Simulation summary

| Formula | Case | Method | Lowest Wiberg bond index (WBI) among the Mo–carboxyl O bonds | Maximum bond order (Wiberg) between Mo and a coordinated carboxyl O | min. WBI(Mo=O) | Largest Mo=O Wiberg bond index | Smallest Mo–O(water) Wiberg bond index (WBI) | Highest Wiberg bond index (WBI) between Mo and a coordinated water molecule |
|---|---|---|---|---|---|---|---|---|
| uncharged aqueous species [MoO2(C2HO4)2(H2O)2] | distorted octahedral, singlet, ligand bound by 2 carboxyl O, protonated at carboxyl O ×2; ligand, in any protonation state: oxalate | ωB97M-V/SMD//B3LYP-D4 with no outer waters | 0.49 | 0.53 | 1.84 | 1.86 | 0.19 | 0.24 |